DFT results

| Crystal | Space group | Case | Functional | Remark | Result |
|---|---|---|---|---|---|
| Hg6CdSe7 | R3m | - | Stillinger-Weber (force field) | - | GH 20.32 GPa; Hill-averaged Young's modulus 53.92 GPa; elastic stiffness c11 81.62 GPa; elastic stiffness c12 38.38 GPa; elastic stiffness c13 35.64 GPa; elastic stiffness c33 84.42 GPa |
| TiNa2F6 | P-62m | - | r2SCAN | doubtful | directional harmonic mean hole mass ⟨1/mh*⟩⁻¹ 5.473 m₀ |
| Ni4AuPdRh2Ge4 | I4mm | (001) in-plane biaxial strain of +0.8% | r2SCAN | without LO-TO splitting | ω_max(Γ) 305 cm-1 |
| AgMgSe2O6 | C2/m | - | LDA | - | calculated bandgap energy 0.00 eV |
| HfGaInZnN4 | Pm | - | PBEsol | - | elastic-constant Debye temperature TD 384.2 K |
| FeMgO2 | P4/mmm | - | PBEsol | - | density of states within about 0.2 eV of the Fermi energy 0.570 states/eV per atom; average vF 2.305 10⁵ m/s; spin polarization ratio near the Fermi energy -85.19 %; GH 82.34 GPa; Hill-averaged Young's modulus 213.0 GPa; elastic stiffness c11 282.4 GPa |
| NbYO4 | P2/c | +2.4% [100] uniaxial strain, lateral dimensions fixed | PBEsol | - | softest optical mode frequency at q = 0 (negative if unstable) 137.4 cm-1 |
| BaCsCl3 | P4/mbm | - | HSE06 | - | mass density 3.072 g/cc; ⟨dNN⟩ 3.152 Å; lattice parameter a 8.196 Å; lattice parameter c 6.059 Å; Ba–neighbour distance averaged over the 6 closest atoms 3.037 Å |
| ordered MnAl1.5In0.5 | Fmmm | - | HSE06 | doubtful | volume per atom 19.4 A^3/atom |
| MgTe2 | Pnnm | - | HISS+SOC | without LO-TO splitting | ω_max(Γ) 228 cm-1 |
| Zn2CdBeSe4 | Pmm2 | - | PET-OMat-S (machine-learned potential) | - | formation energy from the elements -0.67 eV atom⁻¹ |
| CuZnSrGe2 | I-4m2 | - | HSE06 | - | volume per atom 19.5 A^3/atom |
| InAl2Se2S2 | Cm | - | PBEsol | - | isotropic aggregate VS 2.741 km/s; elastic-constant Debye temperature TD 333.3 K |
| GaCa2IO6 | R3 | - | SevenNet-0 (machine-learned potential) | - | elastic stiffness c44 25.23 GPa; Poisson's ratio from the Hill-averaged bulk and shear moduli 0.280; longitudinal sound velocity vl (polycrystalline) 4.743 km/s; isotropic aggregate VS 2.623 km/s; elastic-constant Debye temperature TD 350.2 K |
| Sn2SSe | I41/amd | at 2 GPa | HSE06 | without LO-TO splitting | ω_max(Γ) 173 cm-1 |
| Ti2Ge5C7 | R3m | - | PET-OMat-S+D3(BJ) (machine-learned potential) | - | softest optical mode frequency at q = 0 (negative if unstable) 53.47 cm-1 |
| CuSrGe | P63/mmc | (11-20) in-plane biaxial strain of -0.8% | LDA | - | density of states within about 0.2 eV of the Fermi energy 0.816 states/eV per atom; E_strain 0.855 meV/atom; direction-averaged in-plane stress σip (positive for tension) -0.642 GPa |
| Sn2GeS2Se4 | P3m1 | - | optB88-vdW | - | volume per atom 24.9 A^3/atom |
| Ag2PbSTe2 | Cmc21 | - | PET-OMat-S (machine-learned potential) | - | softest optical mode frequency at q = 0 (negative if unstable) 23.74 cm-1 |
| InZnTi4N2 | P-6m2 | - | PBEsol | - | elastic stiffness c33 260.8 GPa; elastic stiffness c44 103.9 GPa; Poisson's ratio from the Hill-averaged bulk and shear moduli 0.225; longitudinal sound velocity vl (polycrystalline) 6.764 km/s; isotropic aggregate VS 4.031 km/s; elastic-constant Debye temperature TD 559.5 K |
| PbS2 | Pbcn | - | LDA | - | formation energy from the elements -0.42 eV atom⁻¹ |
| BaSr2HfSn2O9 | P3m1 | - | PBEsol | - | softest optical mode frequency at q = 0 (negative if unstable) -121.5 cm-1 |
| Al2Au2CaSr | P-3m1 | - | HSE06 | - | density of states within about 0.2 eV of the Fermi energy 0.489 states/eV per atom |
| L12 Pd3Ti | - | (001) in-plane biaxial strain of -2% | WC | without LO-TO splitting | ω_max(Γ) 244 cm-1 |